With PBEsol on rescaled r²SCAN geometries, we obtain for the O_i defect in Os (osmium) (P63/mmc, no. 194) (in 1 bar H2O + 1 bar H2, provided no compound precipitates) (remark: the same calculation in r2SCAN missed its lab check on heats of solution) a log10 of the oxygen solubility (atoms per host atom) at 100 °C of -70.1, a log10 of the oxygen solubility (atoms per host atom) at 400 °C of -39.9 and a log10 of the oxygen solubility (atoms per host atom) at 800 °C of -25.7.
Calculations on the O_i defect in RhSi (rhodium silicide) (Pnma, no. 62) (in 1 bar H2O + 1 bar H2, provided no compound precipitates) with DFT-r2SCAN (remark: not checked against measurements) yield a log10 of the oxygen solubility (atoms per host atom) at 100 °C of -36.9, a log10 of the oxygen solubility (atoms per host atom) at 400 °C of -21.5 and a log10 of the oxygen solubility (atoms per host atom) at 800 °C of -14.2.
Calculations on interstitial O in TiB2 (P6/mmm) (under 1 bar of O2, if no compound forms) with DFT-r2SCAN (remark: not checked against measurements) yield a log10 of the oxygen solubility (atoms per host atom) at 100 °C of -38.6, a log10 of the oxygen solubility (atoms per host atom) at 400 °C of -23.6 and a log10 of the oxygen solubility (atoms per host atom) at 800 °C of -16.7.
With r²SCAN+rVV10 on rescaled r²SCAN geometries, we obtain for the O_i defect in Mo3Al (Pm-3n, no. 223) (at 1 bar O2, assuming no compound formation) (remark: not checked against measurements) a log10 of the oxygen solubility (atoms per host atom) at 100 °C of -3.1, a log10 of the oxygen solubility (atoms per host atom) at 400 °C of -3.5 and a log10 of the oxygen solubility (atoms per host atom) at 800 °C of -3.6.